| formula | system | method | remark | result |
|---|---|---|---|---|
| near-interface oxygen vacancy in a-Al<sub>2</sub>O<sub>3</sub>/a-InGaZnO<sub>4</sub> | a-InGaZnO<sub>4</sub> side of interface 1, d = 2.4 Å | r2SCAN | one site in one model; one charge is only metastable; the glass itself may hold the carrier; a nearby site is lower; a lower state of another sort isn't counted; a lower structure may be missing; the same calculation in HSE06 missed its lab check | Fermi level above the amorphous InGaZnO<sub>4</sub> VBM at which charge states +2 and +1 have equal formation energy 2.03 eV; Fermi level above the amorphous InGaZnO<sub>4</sub> VBM at which charge states +2 and 0 have equal formation energy 1.74 eV |
| V_O + N near the interface of a-SiO<sub>2</sub> on a-InGaZnO<sub>4</sub> | a-InGaZnO<sub>4</sub> side of interface 1, d = 6.4 Å | r2SCAN | one site in one model; the glass itself may hold the carrier; includes a wider rearrangement of the stack; an unsure charge correction; the same calculation in HSE06 missed its lab check | Fermi level above the amorphous InGaZnO<sub>4</sub> VBM at which charge states +4 and -1 have equal formation energy 1.21 eV |